TlKRb₂Br₄ [P2/m] by GGA-PBEsol -> E_f -1.61 eV per atom
ordered Cs₀.₅K₀.₂₅Rb₀.₂₅AuSe [Imm2] by PET-MAD-S 1.6 (machine-learned potential) -> E_f -0.86 eV per atom